Q: What does HSE06-D3(BJ)//r2SCAN+rVV10 give for the reaction [C5H4N]H* + MoO2Cl2 → [C5H4N]MoO2Cl* + HCl at a full inhibitor layer of pyridine (bound by pyridine → C5H4N* + H*; 2.0 per nm²) on Mo native oxide, modeled as a-MoO3 with 4.1 OH/nm² (cell footprint 1.46 nm²) (remark: not checked against measurements; a structure isn't fully relaxed; one patch of a glass that a learned potential made)?
A: The overall reaction energy, separated reactants to separated products is -0.63 eV.